DFT results

r2SCAN+rVV10 predicts that CF$_{3}$COOH adsorbed on amorphous SiO$_{2}$ functionalized with Si-CH$_{3}$ groups at 4.1 per nm² (adsorbed without dissociation, 0.69/nm²) (remark: not checked against measurements; one small patch, and a learned potential made the glass) has an E$_{ads}$ (negative for stable adsorption) of -0.72 eV.
rev-vdW-DF2 gives HBr adsorbed on Mo(110) precovered with 6.2 I per nm² (1.12 nm² cell) (remark: this method missed its lab check on clean surfaces) an adsorption energy (negative values indicate binding) of -0.25 eV and a ΔΔE_ads vs. clean surface (positive = weaker binding) of 0.27 eV.